First-principles data

According to DFT (PBEsol), the band of the antisymmetric C-H stretch of CH3 bonded to C (2 modes per cell) at the reacting site before the step O-Hf(NEtMe)(OH)2* + H2O → O-Hf(OH)3* + HNEtMe (earlier: Hf(NEtMe)4 binds at O-H and loses NEtMe as HNEtMe, then H2O replaces the grafted group's NEtMe with OH, releasing HNEtMe (twice)) on low-cristobalite SiO₂(101) (single-silanol coverage: 4.9 nm⁻²) (simulation cell of 1.6 nm²) (remark: not checked against measurements) has an absolute IR intensity A per cell (E-field perpendicular to the surface) of 18 km/mol.
At the rev-vdW-DF2 level, the band of the N-H stretch of hydrogen-bonded NH2 bonded to Hf and Si (one mode per cell) at the reacting site after the step N-HfCl2(NH2)* + NH3 → N-HfCl(NH2)2* + HCl (earlier: HfCl4 binds at N-H and loses Cl as HCl, then NH3 replaces the grafted group's Cl with NH2, releasing HCl) on β-Si3N4(0001) with 6.0 NH2 and 6.0 NH per nm² (1.5 nm² cell) (remark: not checked against measurements; the product may have lower forms) shows an absolute IR intensity A per cell (E-field perpendicular to the surface) of 14 km/mol.
At the r2SCAN+rVV10 level, the band of the Si-H stretch of SiH bonded to Ge and two Si (one mode per cell) at the reacting site after the step SiHCl3(g) → SiHCl2* + Cl* (at two bonded surface atoms (bare Ge and bare Ge)) on otherwise H-covered Si(110) (1.3 nm² cell) (remark: not checked against measurements; the product may have lower forms) shows an absolute IR intensity A per cell (E-field perpendicular to the surface) of 3.6 km/mol.
According to DFT (PBEsol), the band of the umbrella of CH3 bonded to Ru (one mode per cell) at the reacting site after the step InMe3 → InMe2* + Me* on Ru(0001), with a quarter layer of O in hcp hollows (2×2) (1.0 nm² cell) (remark: not checked against measurements; another conformer than in r2SCAN+rVV10; the product may have lower forms) has an absolute IR intensity A per cell (E-field perpendicular to the surface) of 3.8 km/mol.